First-principles data

Within Meep, on r2SCAN with the gap of HSE06, In4GaN5 (Cmc21, #36) is found to have a wire-grid polarisation extinction ratio for 193 nm light of 44.3 dB and a wire grid polarizer transmission (193 nm) of 27 %. Within AMSET without the carriers' screening of phonons (r2SCAN's bands fitted to HSE06's, with spin-orbit coupling), InBP2 (I-42d) (temperature: 300, bands: hse06, carriers: holes, doping: 19) is found to have a Seebeck coefficient calculated with AMSET at 300 K and a hole concentration of 10¹⁹ cm⁻³ of 279 μV/K. Within HSE06, Ca2CdSb2 (Cmc21, #36) is found to have a theoretical smallest direct gap of 1.05 eV. Within Boltzmann equation in PET-MAD, on a structure that the potential relaxed and DFT didn't, lanthanum(III) tungstate (C2/c, #15) (temperature: 300) is found to have an average phonon thermal conductivity at 300 K from Boltzmann transport with an ML potential of 1.20 W/(m·K), a BTE-calculated κ_latt in the direction of easiest heat flow at 300 K (ML interatomic potential) of 1.30 W/(m·K), a smallest eigenvalue of κ_lat (ML potential, phonon BTE, T = 300 K) of 1.11 W/(m·K), a max-to-min anisotropy ratio of the phonon thermal conductivity at 300 K from BTE calculations with a machine-learned force field of 1.17, a κL,avg (300 K, isotopically pure, BTE, MLIP) of 1.21 W/(m·K) and a MLIP-BTE average phonon linewidth normalized by frequency at 300 K of 3.71 %. W2CuGaAl4 (P-4m2, #115) (species: O2) was studied in r²SCAN, where its exothermicity of the O2 uptake reaction equals 10.67 eV per molecule and its O2 mass uptake (step 1) equals 11.7 %. MgCdIn2 (P4/mmm, #123) was studied in r2SCAN+rVV10, where its largest principal value of the plasma frequency tensor equals 9.72 eV. TaSi (Pnma) was studied in r²SCAN, where its hardening of the highest Raman-active phonon for 1% linear compression equals 25.7 cm^-1. A (10-11) slab of HfTe (P-6m2, #187) was studied in PBEsol, where its surface formation energy equals 1.2 J/m^2.